Computed values

formula  space group  case  functional  remark  result  experimental value
monoclinic Rb5Cu5O8(O2)2  C2/m  -  r2SCAN+U  -  formation energy -0.97 eV per atom  -
NaTaO2  P21/m  -  hybrid DFT (HSE06)  -  calculated least direct gap 1.10 eV; calculated band gap with spin-orbit coupling 0.96 eV  -
rhombohedral LuWC2  R-3m  -  DFT (r2SCAN)  -  shear modulus 190 GPa; Young's modulus 457 GPa  -
cubic Li3P (lithium phosphide)  Pm-3n  -  r2SCAN+rVV10  -  share of the positive part of the expansion at 300 K that modes with a negative Grüneisen parameter cancel, by r2SCAN 0.00 %; product of Young's modulus and the square of r2SCAN's mean linear expansion at 300 K with dispersion forces 97.4 J/(m³ K²)  -
tetragonal TaB (tantalum monoboride)  I41/amd  (114)-oriented surface  DFT (r2SCAN)  -  work function 3.88 eV  TaB (Cmcm): work function = 2.9 eV
Ba3SrGa4Al2O12Te  Cm  -  DFT (r2SCAN)  -  density 4.18 g/cm³; energy above competing phases 28 meV/atom; cohesive energy 5.40 eV/atom  -
Ca3YCoHf5Ti6O28  P1  -  hybrid DFT (HSE06)  -  calculated least direct gap 4.24 eV; calculated band gap with spin-orbit coupling 4.16 eV  -
rhombohedral ZnSiO3 (zinc metasilicate)  R3c  -  DFT (r2SCAN)  -  density 5.61 g/cm³; energy above competing phases 225 meV/atom; cohesive energy 5.20 eV/atom  ZnSiO3 (ilmenite, R-3): density = 5.253 g/cm³ (X-ray density, powder X-ray diffraction)
monoclinic CsTaMoReTe3  P21/m  -  DFT (r2SCAN)  -  formation energy -0.62 eV per atom  -
hexagonal Li5MgZnAs3  P63mc  -  DD-RSH-CAM with spin-orbit coupling  -  calculated excess of the least direct gap over the band gap by DD-RSH-CAM 0.00 eV  -
hexagonal Ti6CoBi2  P-62m  -  DFT (PBEsol)  -  density 7.95 g/cm³; energy above competing phases 33 meV/atom; states at Fermi level 0.86 per eV per atom  -
triclinic Cs2I4O11  P1  -  hybrid DFT (HSE06)  -  calculated band gap 4.21 eV  -
γ-nitrogen  -  -  rev-vdW-DF2  -  net magnetic moment 0.00 μB per atom  -
Ta2CuC  P63/mmc  -  DFT (r2SCAN)  -  calculated band gap 0.00 eV  -
3C-silicon carbide  -  -  DD-r2SCANH  -  calculated band gap 2.60 eV  band gap = 2.2 eV (3C, bulk)
monoclinic CuO (cupric oxide)  P21/c  -  r2SCAN+U with independent particles and r2SCAN+U's gap, where absorption reaches 1 per μm  by direct transitions alone, 0.18 eV above the indirect gap  photon energy at which absorption reaches 1 per μm 1.69 eV  -